DFT results

LDA run on Ti (space group P6/mmm) finished: elastic Debye temperature = 459.2 K; vs observed: Ti (α, hcp, P63/mmc): Debye temperature = 426 K
PW91 run on Ag2MgSe4Sn (space group C2/m) finished: density of states within about 0.2 eV of the Fermi level = 0.348 states/eV per atom